Computed values

compound; space group; case; method; remark; result
TaSiC2; R3m; -; optB88-vdW; doubtful: it includes the strain energy of another functional's geometry; formation energy -0.02 eV per atom
ordered WS1.5Te0.5; P3m1; neutral W self-interstitial, 24-atom supercell, elemental reference states; r2SCAN+rVV10; doubtful: it includes the strain energy of another functional's geometry; formation energy 4.73 eV
Ba2IrO4; I4/mmm; neutral Ba self-interstitial, 35-atom supercell; r²SCAN; doubtful; density of states within about 0.4 eV of the Fermi level 0.313 states/eV per atom
rock-salt PbTe; -; neutral Te self-interstitial, 32-atom supercell; r²SCAN; -; largest shift of a host atom 1.303 Å